amorphous mixed oxide of indium, gallium and zinc in the atomic proportions 1:3:2, O atom (neighbours Zn at 1.98 Å (which has 4 O), Zn at 2.02 Å (5 O), Ga at 2.03 Å (5 O), In at 2.07 Å (4 O)), pristine, quenched model 7, 1 eV broadening, energies calibrated against the measured ZnO peak
functional: r2SCAN with half a core hole
remark: such values missed their lab check; a learned potential made the glass
O K-edge onset energy (σ = 0.25 Mb): 531.98 eV
normalized first moment of the O K-edge XAS spectrum over 528–548 eV: 539.17 eV
X-ray absorption peak energy Ep (O K edge, 1st of 3 peaks): 535.0 eV
absorption peak position E_peak at the O K edge (peak 2 of 3): 539.7 eV
O K-edge absorption peak energy (3rd of 3 peaks): 543.5 eV

non-crystalline In-Zn oxide of metal composition In:Zn = 5:1, O atom (neighbours Zn at 1.93 Å (which has 4 O), In at 2.07 Å (6 O), In at 2.10 Å (5 O)), pristine, quenched model 6, 1 eV broadening, energies calibrated against the measured ZnO peak
functional: LAK with a full core hole on r2SCAN geometries
remark: such values missed their lab check; a learned potential made the glass
O K-edge onset energy (σ = 0.25 Mb): 531.06 eV
normalized first moment of the O K-edge XAS spectrum over 528–548 eV: 538.43 eV
X-ray absorption peak energy Ep (O K edge, 1st of 4 peaks): 533.1 eV
absorption peak position E_peak at the O K edge (peak 2 of 4): 539.2 eV
O K-edge absorption peak energy (3rd of 4 peaks): 541.6 eV
E_peak (O K-edge XAS, peak 4 of 4): 545.1 eV

amorphous InGaZnO4 quenched at 3 K/ps, O atom (neighbours Ga at 1.83 Å (which has 4 O), Zn at 2.11 Å (5 O), In at 2.24 Å (6 O), In at 2.33 Å (6 O)), pristine, quenched model 6, 1 eV broadening, energies calibrated against the measured ZnO peak
functional: r2SCAN with a full core hole
remark: such values missed their lab check; a learned potential made the glass
O K-edge onset energy (σ = 0.25 Mb): 532.39 eV
normalized first moment of the O K-edge XAS spectrum over 528–548 eV: 538.17 eV
X-ray absorption peak energy Ep (O K edge, 1st of 3 peaks): 534.6 eV
absorption peak position E_peak at the O K edge (peak 2 of 3): 537.5 eV
O K-edge absorption peak energy (3rd of 3 peaks): 545.4 eV

non-crystalline In-Zn oxide of metal composition In:Zn = 1:1, O atom (neighbours Zn at 1.89 Å (which has 4 O), Zn at 1.96 Å (5 O), In at 2.06 Å (5 O)), pristine, quenched model 5, 1 eV broadening, energies calibrated against the measured ZnO peak
functional: LAK with a full core hole on r2SCAN geometries
remark: such values missed their lab check; a learned potential made the glass
O K-edge onset energy (σ = 0.25 Mb): 531.21 eV
normalized first moment of the O K-edge XAS spectrum over 528–548 eV: 538.55 eV
X-ray absorption peak energy Ep (O K edge, 1st of 4 peaks): 533.7 eV
absorption peak position E_peak at the O K edge (peak 2 of 4): 536.4 eV
O K-edge absorption peak energy (3rd of 4 peaks): 542.6 eV
E_peak (O K-edge XAS, peak 4 of 4): 546.9 eV